DD-r²SCANH with spin-orbit coupling gives tetragonal WMgCaBaN4 (I-4, No. 82) a lowest direct band-to-band transition energy minus band gap in DD-r2SCANH of 0.04 eV.